| formula | case | method | remark | result |
|---|---|---|---|---|
| bare NiSi(010), in the setting Pnma, whose b is the shortest axis | C atom (bonded to H and 2 C; one of 2 alike) of intact adsorbed RuCp2, coverage 0.89 per nm² | PBEsol ΔSCF on r2SCAN+rVV10 geometries | its lab check passed, but had no case like this; the thin slab distorts; the surface is metastable, as it has a lower form; partly dissociated, with a bond stretched by over 18% | C 1s binding energy (referenced to the Fermi level, calibrated to one measured line) 284.23 eV |
| bare Ti(0001) surface | C atom (in C5H7O; bonded to 2 C, and to 3 Ti of the surface) of reacted acetylacetone (enol) (split into C5H7O (on Ti), O (on Ti) and H (on Ti)), adsorbate coverage of 0.84 per nm² | RPBE ΔSCF on r2SCAN+rVV10 geometries | its lab check passed, but had no case like this; other products may be lower | C 1s binding energy (referenced to the Fermi level, calibrated to one measured line) 283.62 eV |
| hydroxylated α-Al₂O₃(0001) surface with 15.3 bridging OH groups per nm² | C atom (in a molecule with no bond to the surface; bonded to 3 H and N; one of 6 alike) of intact adsorbed ZrCp(NMe2)3, adsorbate coverage of 0.73 per nm² | HSE06 ΔSCF on r2SCAN+rVV10 geometries | its lab check passed, but had no case like this | C 1s core-level binding energy (CLBE, from the surface's pre-adsorption vacuum level, aligned to one measured peak) 289.58 eV |
| α-cristobalite SiO₂(101) surface with 2.4 OSi(CH3)3 and 2.4 OH groups per nm² | surface C atom (bonded to 3 H, and to S of the adsorbate; 1.8 Å below the adsorbate-free surface's top heavy atom) beside reacted SOCl2 (turned into CH3Cl2OS (with CH3 from the slab, on Si)), adsorbate coverage of 0.61 per nm² | r2SCAN ΔSCF on r2SCAN+rVV10 geometries | its lab check passed, but had no case like this; one of several forms of this termination; other products may be lower | C 1s core-level binding energy (CLBE, from the surface's pre-adsorption vacuum level, aligned to one measured peak) 290.17 eV |